DFT results

| crystal | space group | system | functional | remark | ω$_{max}$(Γ) [cm^-1] |
|---|---|---|---|---|---|
| C$_{20}$H$_{10}$N$_{2}$ | #2 | at 6 GPa | PET-OMAD-S+D3(BJ) (machine-learned potential) | without LO-TO splitting | 3166 |